DFT results

| crystal | space group | system | theory | result |
|---|---|---|---|---|
| Ru9Pt | P-6m2 | at 4.5 GPa | PBE | density of states within about 0.2 eV of the Fermi level 0.857 states/eV per atom |
| TiNi2Al | Fm-3m | - | LDA | energy of formation -0.67 eV/atom |